First-principles data

LDA predicts that a (110)-oriented surface of half-Heusler ZrPdGe (4.3 Å film) has an ionization potential of 4.27 eV. HSE06 predicts that the (11-20) surface of In2Ga2AsSb3 (P3m1) (8.8 Å film) has an ionization potential of 5.14 eV. PBEsol predicts that a (010)-oriented surface of Ba2 Ca1 F6 (Immm) (8.9 Å film) has an ionization potential of 6.58 eV. HSE06 predicts that a (101)-oriented surface of Ba1 Bi1 H1 Mg1 (P4/nmm) (8.4 Å film) has an ionization potential of 4.56 eV. PBEsol predicts that a (010)-oriented surface of Ba1 Cu1 Se3 Y1 (P21/m) (4.1 Å film) has an ionization potential of 4.79 eV. r²SCAN gives a (11-20)-oriented surface of As4 Hg1 In4 Se1 (R3m) (8.6 Å film) an ionization potential of 5.30 eV. HISS predicts that a nanosheet of Ge1 Sb1 Te1 (Pnna) (2 layers) has an ionization potential of 5.64 eV. TASK predicts that a nanosheet of Cl2 Ni1 (P63mc) (3 layers) has an ionization potential of 7.37 eV.